{"formula": "SiMe3F adsorbed on bare TiN(100)", "case": "not dissociated, surface concentration 0.86E14 cm-2", "xc": "r2SCAN+rVV10", "shortest F-Ti bond length between adsorbate and surface [Å]": 2.28, "largest Δd(Si-F) on adsorption [Å]": 0.028}